Task: estimate the r²SCAN + spin-orbit coupling result for trigonal indium selenide In₂Se₃ (P3̄m1).
Answer: valence spin splitting 0.00 meV, valence spin splitting coefficient α 0.00 eV Å, conduction spin splitting 0.00 meV and conduction spin splitting coefficient α 0.00 eV Å

Q: What does r²SCAN + spin-orbit coupling give for Hg2Br3F (C2/m)?
A: The valence spin splitting is 0.00 meV, the valence spin splitting coefficient α is 0.00 eV Å, the conduction spin splitting is 0.00 meV and the conduction spin splitting coefficient α is 0.00 eV Å.

Q: What does r²SCAN + spin-orbit coupling give for rhombohedral HgCdSeS (R3m)?
A: The valence spin splitting is 4 meV, the valence spin splitting coefficient α is 0.09 eV Å, the conduction spin splitting is 1 meV and the conduction spin splitting coefficient α is 0.52 eV Å.

Q: What does r²SCAN + spin-orbit coupling give for Li2Mg3TiO6 (C2/m)?
A: The valence spin splitting is 0.00 meV, the valence spin splitting coefficient α is 0.00 eV Å, the conduction spin splitting is 0.00 meV and the conduction spin splitting coefficient α is 0.00 eV Å.

Q: What does r²SCAN + spin-orbit coupling give for monoclinic RhGeSe (P2₁)?
A: The valence spin splitting is 26 meV, the conduction spin splitting is 7 meV and the conduction spin splitting coefficient α is 0.24 eV Å.

Q: What does r²SCAN + spin-orbit coupling give for orthorhombic C₆H₃Br₃O₂ (P2₁2₁2₁)?
A: The valence spin splitting is 8 meV, the valence spin splitting coefficient α is 0.12 eV Å and the conduction spin splitting is 0.00 meV.

Task: estimate the r²SCAN + spin-orbit coupling result for K5I4Cl (Immm).
Answer: valence spin splitting 0.00 meV, valence spin splitting coefficient α 0.00 eV Å, conduction spin splitting 0.00 meV and conduction spin splitting coefficient α 0.00 eV Å

Q: What does r²SCAN + spin-orbit coupling give for monoclinic cesium thallium fluoride Cs₂Tl₃F₅ (C2/m)?
A: The valence spin splitting is 0.00 meV, the valence spin splitting coefficient α is 0.00 eV Å, the conduction spin splitting is 0.00 meV and the conduction spin splitting coefficient α is 0.00 eV Å.

Q: What does r²SCAN + spin-orbit coupling give for monoclinic Ag₂HgGeSeS₃ (Cm)?
A: The valence spin splitting is 4 meV, the valence spin splitting coefficient α is 0.30 eV Å, the conduction spin splitting is 3 meV and the conduction spin splitting coefficient α is 0.34 eV Å.

Task: estimate the r²SCAN + spin-orbit coupling result for monoclinic rubidium calcium beryllium sulfide Rb₂CaBe₂S₄ (C2/m).
Answer: valence spin splitting 0.00 meV, valence spin splitting coefficient α 0.00 eV Å, conduction spin splitting 0.00 meV and conduction spin splitting coefficient α 0.00 eV Å

Task: estimate the r²SCAN + spin-orbit coupling result for monoclinic Ag₃SbBr₂F₆ (C2/m).
Answer: valence spin splitting 0.00 meV, valence spin splitting coefficient α 0.00 eV Å, conduction spin splitting 0.00 meV and conduction spin splitting coefficient α 0.00 eV Å

Task: estimate the r²SCAN + spin-orbit coupling result for monoclinic Na₂CdGeSe₄ (C2).
Answer: valence spin splitting 32 meV, valence spin splitting coefficient α 0.32 eV Å, conduction spin splitting 0.00 meV and conduction spin splitting coefficient α 0.09 eV Å

Task: estimate the r²SCAN + spin-orbit coupling result for tetragonal Zn₃P₂S₈ (P4̄n2).
Answer: valence spin splitting 0.00 meV and conduction spin splitting 0.00 meV

Task: estimate the r²SCAN + spin-orbit coupling result for monoclinic sodium lithium bismuth sulfide NaLi₂Bi₃S₆ (C2/m).
Answer: valence spin splitting 0.00 meV, valence spin splitting coefficient α 0.00 eV Å, conduction spin splitting 0.00 meV and conduction spin splitting coefficient α 0.00 eV Å

Task: estimate the r²SCAN + spin-orbit coupling result for monoclinic sodium strontium gold selenide NaSrAuSe₂ (P2/c).
Answer: valence spin splitting 0.00 meV, valence spin splitting coefficient α 0.00 eV Å, conduction spin splitting 0.00 meV and conduction spin splitting coefficient α 0.00 eV Å

Task: estimate the r²SCAN + spin-orbit coupling result for hexagonal strontium niobium oxide SrNb₄O₁₁ (P6₃22).
Answer: valence spin splitting 0.00 meV and conduction spin splitting 57 meV

Q: What does r²SCAN + spin-orbit coupling give for monoclinic C₉H₁₀ClNO₃ (Cc)?
A: The valence spin splitting is 0.00 meV and the conduction spin splitting is 0.00 meV.

Q: What does r²SCAN + spin-orbit coupling give for orthorhombic radium lead sulfide RaPb₂S₃ (Immm)?
A: The valence spin splitting is 0.00 meV, the valence spin splitting coefficient α is 0.00 eV Å, the conduction spin splitting is 0.00 meV and the conduction spin splitting coefficient α is 0.00 eV Å.

Task: estimate the r²SCAN + spin-orbit coupling result for triclinic C₂₆H₃₈Cl₂N₂O₄Ru₂ (P1̄).
Answer: valence spin splitting 0.00 meV, valence spin splitting coefficient α 0.00 eV Å, conduction spin splitting 0.00 meV and conduction spin splitting coefficient α 0.00 eV Å

Q: What does r²SCAN + spin-orbit coupling give for triclinic AgMgPO₄ (P1̄)?
A: The valence spin splitting is 0.00 meV, the valence spin splitting coefficient α is 0.00 eV Å, the conduction spin splitting is 0.00 meV and the conduction spin splitting coefficient α is 0.00 eV Å.

Q: What does r²SCAN + spin-orbit coupling give for rhombohedral lithium platinum oxide Li₄Pt₃O₈ (R3̄m)?
A: The valence spin splitting is 0.00 meV, the valence spin splitting coefficient α is 0.00 eV Å, the conduction spin splitting is 0.00 meV and the conduction spin splitting coefficient α is 0.00 eV Å.

Task: estimate the r²SCAN + spin-orbit coupling result for monoclinic rubidium barium arsenide RbBaAs₃ (C2/m).
Answer: valence spin splitting 0.00 meV, valence spin splitting coefficient α 0.00 eV Å, conduction spin splitting 0.00 meV and conduction spin splitting coefficient α 0.00 eV Å

Task: estimate the r²SCAN + spin-orbit coupling result for CsK3Tl2Br6 (C2/m).
Answer: valence spin splitting 0.00 meV, valence spin splitting coefficient α 0.00 eV Å, conduction spin splitting 0.00 meV and conduction spin splitting coefficient α 0.00 eV Å

Task: estimate the r²SCAN + spin-orbit coupling result for triclinic CaY₂Si₃O₁₀ (P1̄).
Answer: valence spin splitting 0.00 meV, valence spin splitting coefficient α 0.00 eV Å, conduction spin splitting 0.00 meV and conduction spin splitting coefficient α 0.00 eV Å

Q: What does r²SCAN + spin-orbit coupling give for orthorhombic ordered Hg₀.₅Zn₀.₅S (Pmc2₁)?
A: The valence spin splitting is 0.00 meV, the valence spin splitting coefficient α is 0.13 eV Å, the conduction spin splitting is 0.00 meV and the conduction spin splitting coefficient α is 0.07 eV Å.

Q: What does r²SCAN + spin-orbit coupling give for monoclinic CsSb₂O₄(PO₄) (C2/m)?
A: The valence spin splitting is 0.00 meV, the valence spin splitting coefficient α is 0.00 eV Å, the conduction spin splitting is 0.00 meV and the conduction spin splitting coefficient α is 0.00 eV Å.

Task: estimate the r²SCAN + spin-orbit coupling result for monoclinic CsHF₃ (P2₁/c).
Answer: valence spin splitting 0.00 meV, valence spin splitting coefficient α 0.00 eV Å, conduction spin splitting 0.00 meV and conduction spin splitting coefficient α 0.00 eV Å

Task: estimate the r²SCAN + spin-orbit coupling result for Rb2LiPCl6 (Fm-3m).
Answer: valence spin splitting 0.00 meV, valence spin splitting coefficient α 0.00 eV Å, conduction spin splitting 0.00 meV and conduction spin splitting coefficient α 0.00 eV Å

Task: estimate the r²SCAN + spin-orbit coupling result for orthorhombic ordered Ge₀.₇₅Si₀.₂₅Te (Pmn2₁).
Answer: valence spin splitting 110 meV and conduction spin splitting 10 meV

Task: estimate the r²SCAN + spin-orbit coupling result for monoclinic yttrium indium telluride YInTe₂ (C2/m).
Answer: valence spin splitting 0.00 meV, valence spin splitting coefficient α 0.00 eV Å, conduction spin splitting 0.00 meV and conduction spin splitting coefficient α 0.00 eV Å

Task: estimate the r²SCAN + spin-orbit coupling result for triclinic C₁₂H₂₆N₈O₁₀Pt (P1̄).
Answer: valence spin splitting 0.00 meV, valence spin splitting coefficient α 0.00 eV Å, conduction spin splitting 0.00 meV and conduction spin splitting coefficient α 0.00 eV Å

Q: What does r²SCAN + spin-orbit coupling give for C16H8BrClF3NO (P-1)?
A: The valence spin splitting is 0.00 meV, the valence spin splitting coefficient α is 0.00 eV Å, the conduction spin splitting is 0.00 meV and the conduction spin splitting coefficient α is 0.00 eV Å.